compound  case  theory  remark  reduction of the lattice thermal conductivity at 300 K [%]  added thermal resistivity at 300 K [m K/kW]
zinc blende ZnTe  C incorporated on the Te sublattice (C_Te), charge -2, no free-carrier scattering, 1e20 defects/cm³  r2SCAN + T-matrix and Boltzmann transport  this method missed its lab check on dopants that give free carriers; the defect's scattering is probably a little low  34  29